An indium-for-hafnium substitution adjacent to a nitrogen-for-oxygen substitution (InHf–NO) in monoclinic HfO₂ (space group No. 14) (charge +3, spin 1/2, on the O site with 3 Hf at a mean 2.08 Å, about C1 symmetry, nucleus: Hf with 7 O at 2.03 to 2.31 Å, 3.1 Å from the atom with the most spin) was studied in r2SCAN on HSE06 geometries (remark: the isotropic part lacks core polarization), where its ¹⁷⁷Hf isotropic hyperfine parameter a_iso equals 23.1 MHz and its ¹⁷⁷Hf anisotropic hyperfine parameter b (A∥ = a + 2b) equals 1.98 MHz.